Simulation summary

orthorhombic ordered K2AgAuSe1.5S0.5 (space group Imm2) by r²SCAN -> shear modulus (Hill average) 17.30 GPa, Young's modulus (Hill average) 44.60 GPa, energy of mixing from K2AgAuS2 and K2AgAuSe2 in the P-6m2 structure 0.315 meV/atom, Poisson's ratio (Hill average) 0.289, longitudinal speed of sound in a polycrystal 3.295 km/s, transverse speed of sound in a polycrystal 1.795 km/s
L12 PtAu3 by EAM (force field) -> shear modulus (Hill average) 10.11 GPa, Young's modulus (Hill average) 29.64 GPa, energy of mixing from Pt and Au in the Fm-3m structure 24.44 meV/atom, Poisson's ratio (Hill average) 0.465, longitudinal speed of sound in a polycrystal 2.866 km/s, transverse speed of sound in a polycrystal 0.731 km/s
tetragonal NaTaN2 (sodium tantalum nitride) (space group I-42d) by PET-OMAD-S (machine-learned potential) -> shear modulus (Hill average) 34.83 GPa, Young's modulus (Hill average) 89.17 GPa, elastic constant C11 112.4 GPa, elastic constant C12 34.37 GPa, elastic constant C13 54.98 GPa, elastic constant C33 94.83 GPa
Mg2CuAl (space group P63/mmc) by PET-OMat-S (machine-learned potential) -> shear modulus (Hill average) 39.92 GPa, Young's modulus (Hill average) 99.72 GPa, elastic constant C11 132.9 GPa, elastic constant C12 59.23 GPa, elastic constant C13 28.32 GPa, elastic constant C33 108.5 GPa
monoclinic InSe2 (indium selenide) (space group C2/m) by r2SCAN+D3(BJ) -> shear modulus (Hill average) 14.36 GPa, Young's modulus (Hill average) 37.59 GPa, Poisson's ratio (Hill average) 0.309
orthorhombic Cu2ZnGeSe3Te (space group Amm2) by PET-OMat-S (machine-learned potential) -> shear modulus (Hill average) 24.67 GPa, Young's modulus (Hill average) 64.50 GPa, highest zone-centre vibration of the computed cell 246.8 cm⁻¹, Poisson's ratio (Hill average) 0.307, longitudinal speed of sound in a polycrystal 4.027 km/s, transverse speed of sound in a polycrystal 2.124 km/s
orthorhombic ZrO2 (zirconium oxide) (space group Pbcn) by rigid-ion Morse (force field) -> shear modulus (Hill average) 108.6 GPa, Young's modulus (Hill average) 284.2 GPa, Poisson's ratio (Hill average) 0.308, longitudinal speed of sound in a polycrystal 8.517 km/s, transverse speed of sound in a polycrystal 4.485 km/s, elastic Debye temperature 641.1 K [measured: ZrO2 (monoclinic, P21/c): shear modulus = 96.5 GPa; ZrO2 (phase not stated): Young's modulus = 210 GPa (approximate), Poisson's ratio = 0.31 (engineering ceramic), longitudinal speed of sound = 7020 m/s (ceramic, sample density 5.70 g/cm3), transverse speed of sound = 3660 m/s (ceramic, sample density 5.70 g/cm3)]
monoclinic KNiCl3 (potassium nickel chloride) (space group C2/m) by SevenNet-0 (machine-learned potential) (remark: doubtful: it relaxed to a cell whose proportions differ from the given one's by over 8%) -> shear modulus (Hill average) 4.17 GPa, Young's modulus (Hill average) 11.03 GPa, highest zone-centre vibration of the computed cell 305.0 cm⁻¹, Poisson's ratio (Hill average) 0.322, longitudinal speed of sound in a polycrystal 2.608 km/s, transverse speed of sound in a polycrystal 1.336 km/s
tetragonal K4Li3AgSe4 (potassium lithium silver selenide) (space group I-42m) by PET-MAD-S 1.6 (machine-learned potential) -> shear modulus (Hill average) 15.31 GPa, Young's modulus (Hill average) 38.37 GPa, highest zone-centre vibration of the computed cell 339.8 cm⁻¹, energy of mixing from KAgSe and KLiSe in the P4/nmm structure 3.318 meV/atom, Poisson's ratio (Hill average) 0.253, longitudinal speed of sound in a polycrystal 3.731 km/s
Sr2O5I (space group C2) by SevenNet-0 (machine-learned potential) -> shear modulus (Hill average) 22.34 GPa, Young's modulus (Hill average) 59.49 GPa, Poisson's ratio (Hill average) 0.332, longitudinal speed of sound in a polycrystal 4.584 km/s, transverse speed of sound in a polycrystal 2.301 km/s, elastic Debye temperature 288.9 K
cubic Cm3CdO4 (space group Pm-3m) by HSE06 (remark: not the ground state) -> shear modulus (Hill average) 43.45 GPa, Young's modulus (Hill average) 116.7 GPa, largest spin moment on one atom 6.597 μB, energy of mixing from CmO and CdO in the Fm-3m structure -14.29 meV/atom, Poisson's ratio (Hill average) 0.343, longitudinal speed of sound in a polycrystal 3.844 km/s
monoclinic Nb10CuRh intermetallic (space group C2/m) by MACE-MPA-0 (machine-learned potential) -> shear modulus (Hill average) 46.73 GPa, Young's modulus (Hill average) 129.3 GPa, highest zone-centre vibration of the computed cell 220.2 cm⁻¹, Poisson's ratio (Hill average) 0.383, longitudinal speed of sound in a polycrystal 5.316 km/s, transverse speed of sound in a polycrystal 2.312 km/s
La3BiO3 (space group C2/m) by MACE-MPA-0+D3(BJ) (machine-learned potential) -> shear modulus (Hill average) 30.24 GPa, Young's modulus (Hill average) 80.65 GPa, Poisson's ratio (Hill average) 0.333, longitudinal speed of sound in a polycrystal 4.083 km/s, transverse speed of sound in a polycrystal 2.041 km/s, elastic Debye temperature 243.2 K
RuFeRhGa (space group F-43m) by SevenNet-0 (machine-learned potential) -> shear modulus (Hill average) 23.31 GPa, Young's modulus (Hill average) 67.36 GPa, elastic constant C11 213.5 GPa, elastic constant C12 197.8 GPa, elastic constant C44 46.40 GPa, Poisson's ratio (Hill average) 0.445
RuCo2AlC (space group P4/mmm) by r²SCAN (remark: doubtful) -> shear modulus (Hill average) 127.7 GPa, Young's modulus (Hill average) 323.4 GPa, elastic constant C11 380.9 GPa, elastic constant C12 161.7 GPa, elastic constant C13 115.6 GPa, elastic constant C33 535.3 GPa
orthorhombic ZrTiGe (zirconium titanium germanide) (space group Ima2) by MACE-MPA-0 (machine-learned potential) -> shear modulus (Hill average) 60.94 GPa, Young's modulus (Hill average) 154.7 GPa, highest zone-centre vibration of the computed cell 212.2 cm⁻¹, energy of mixing from Zr2Ge and Ti2Ge in the I4/mcm structure 48.87 meV/atom, Poisson's ratio (Hill average) 0.269, longitudinal speed of sound in a polycrystal 5.476 km/s
HfPtNiIn (space group F-43m) by MACE-MPA-0 (machine-learned potential) -> shear modulus (Hill average) 30.97 GPa, Young's modulus (Hill average) 87.19 GPa, elastic constant C11 167.5 GPa, elastic constant C12 151.9 GPa, elastic constant C44 70.21 GPa, Poisson's ratio (Hill average) 0.407
orthorhombic Al4Co4Ni4CuAg3 (space group Immm) by MACE-MPA-0 (machine-learned potential) -> shear modulus (Hill average) 60.32 GPa, Young's modulus (Hill average) 160.1 GPa, highest zone-centre vibration of the computed cell 284.6 cm⁻¹, energy of mixing from AlCoNiCu and AlCoNiAg in the Pmmm structure 3.304 meV/atom, Poisson's ratio (Hill average) 0.327, longitudinal speed of sound in a polycrystal 5.469 km/s
ZnSnPBi (space group Cc) by PBEsol -> shear modulus (Hill average) 26.05 GPa, Young's modulus (Hill average) 67.03 GPa, highest zone-centre vibration of the computed cell 337.0 cm⁻¹, Poisson's ratio (Hill average) 0.287, longitudinal speed of sound in a polycrystal 3.686 km/s, transverse speed of sound in a polycrystal 2.015 km/s
monoclinic ordered Hf2.5Ti0.5MoC2N2 (space group C2) by PET-OMAD-S (machine-learned potential) -> shear modulus (Hill average) 155.9 GPa, Young's modulus (Hill average) 387.2 GPa, highest zone-centre vibration of the computed cell 714.0 cm⁻¹, energy of mixing from Ti3MoC2N2 and Hf3MoC2N2 in the Imm2 structure 13.83 meV/atom, Poisson's ratio (Hill average) 0.242, longitudinal speed of sound in a polycrystal 6.298 km/s
orthorhombic Ag5Cu2Au intermetallic (space group Pmm2) by EAM (force field) -> shear modulus (Hill average) 34.94 GPa, Young's modulus (Hill average) 95.17 GPa, highest zone-centre vibration of the computed cell 194.8 cm⁻¹, energy of mixing from Ag5Cu3 and Ag5Au3 in the Pmm2 structure -23.87 meV/atom, Poisson's ratio (Hill average) 0.362, longitudinal speed of sound in a polycrystal 3.789 km/s
orthorhombic SrPb4Se5 (strontium lead selenide) (space group Immm) by PET-OMat-S (machine-learned potential) -> shear modulus (Hill average) 23.75 GPa, Young's modulus (Hill average) 60.48 GPa, Poisson's ratio (Hill average) 0.273, longitudinal speed of sound in a polycrystal 3.257 km/s, transverse speed of sound in a polycrystal 1.819 km/s, elastic Debye temperature 193.3 K
orthorhombic CsCaHClF (space group Pmmm) by r²SCAN -> shear modulus (Hill average) 19.15 GPa, Young's modulus (Hill average) 47.85 GPa, Poisson's ratio (Hill average) 0.249, longitudinal speed of sound in a polycrystal 4.264 km/s, transverse speed of sound in a polycrystal 2.465 km/s, elastic Debye temperature 282.1 K
orthorhombic BaScCuTe3 (barium scandium copper telluride) (space group Cmcm) by MACE-MPA-0 (machine-learned potential) -> shear modulus (Hill average) 19.49 GPa, Young's modulus (Hill average) 50.03 GPa, Poisson's ratio (Hill average) 0.283, longitudinal speed of sound in a polycrystal 3.323 km/s, transverse speed of sound in a polycrystal 1.827 km/s, elastic Debye temperature 195.6 K
tetragonal ScFeGe (scandium iron germanide) (space group I4/mmm) by SevenNet-0 (machine-learned potential) (remark: doubtful: it relaxed to a cell whose proportions differ from the given one's by over 8%) -> shear modulus (Hill average) 31.47 GPa, Young's modulus (Hill average) 84.96 GPa, elastic constant C11 123.7 GPa, elastic constant C12 90.43 GPa, elastic constant C13 61.77 GPa, elastic constant C33 174.5 GPa
CdHgZn2Sn4Sb8 (space group C2) by MACE-MPA-0 (machine-learned potential) -> shear modulus (Hill average) 10.91 GPa, Young's modulus (Hill average) 29.97 GPa, highest zone-centre vibration of the computed cell 190.1 cm⁻¹, energy of mixing from HgZnSn2Sb4 and CdZnSn2Sb4 in the Ama2 structure 0.268 meV/atom, Poisson's ratio (Hill average) 0.373, longitudinal speed of sound in a polycrystal 3.063 km/s
rhombohedral ordered RbAu3Sn0.5Si0.5 (space group R3m) by SevenNet-0 (machine-learned potential) (remark: doubtful: the cell is unstable against strain in DFT) -> shear modulus (Hill average) 8.37 GPa, Young's modulus (Hill average) 23.59 GPa, elastic constant C11 69.77 GPa, elastic constant C12 40.70 GPa, elastic constant C13 31.58 GPa, elastic constant C33 50.95 GPa
orthorhombic ordered ScP0.2As0.8 (space group Immm) by PET-OMat-S (machine-learned potential) -> shear modulus (Hill average) 52.33 GPa, Young's modulus (Hill average) 130.1 GPa, highest zone-centre vibration of the computed cell 300.2 cm⁻¹, Poisson's ratio (Hill average) 0.243, longitudinal speed of sound in a polycrystal 5.823 km/s, transverse speed of sound in a polycrystal 3.394 km/s
monoclinic ordered Hf0.5Zr0.5Ta2MoC3 (space group Pm) by PET-MAD-S 1.6 (machine-learned potential) -> shear modulus (Hill average) 131.5 GPa, Young's modulus (Hill average) 335.6 GPa, highest zone-centre vibration of the computed cell 683.1 cm⁻¹, energy of mixing from HfTa2MoC3 and ZrTa2MoC3 in the R3m structure -0.130 meV/atom, Poisson's ratio (Hill average) 0.276, longitudinal speed of sound in a polycrystal 5.936 km/s
V (space group Im-3m) by PET-OMat-S (machine-learned potential) -> shear modulus (Hill average) 11.83 GPa, Young's modulus (Hill average) 34.67 GPa, elastic constant C11 236.2 GPa, elastic constant C12 130.8 GPa, elastic constant C44 1.16 GPa, Poisson's ratio (Hill average) 0.465 [measured: shear modulus = 48 GPa (bcc), Young's modulus = 130.9 GPa (bcc, polycrystal), C11 = 228 GPa (cubic, single crystal, 293 K), C12 = 118.7 GPa (bcc, single crystal, 298 K), C44 = 43.2 GPa (bcc, 298 K), Poisson's ratio = 0.365 (isotropic)]
Ti4Pd2SiGe3 (space group Amm2) by PET-OMAD-S (machine-learned potential) -> shear modulus (Hill average) 71.20 GPa, Young's modulus (Hill average) 183.1 GPa, highest zone-centre vibration of the computed cell 383.7 cm⁻¹, energy of mixing from Ti2PdSi2 and Ti2PdGe2 in the P4/mbm structure 0.876 meV/atom, Poisson's ratio (Hill average) 0.286, longitudinal speed of sound in a polycrystal 5.772 km/s
monoclinic RhNiSi3Ge (space group Pm) by MACE-MPA-0 (machine-learned potential) -> shear modulus (Hill average) 28.31 GPa, Young's modulus (Hill average) 79.76 GPa, highest zone-centre vibration of the computed cell 327.8 cm⁻¹, energy of mixing from RhNiSi4 and RhNiGe4 in the R-3m structure 15.87 meV/atom, Poisson's ratio (Hill average) 0.409, longitudinal speed of sound in a polycrystal 5.599 km/s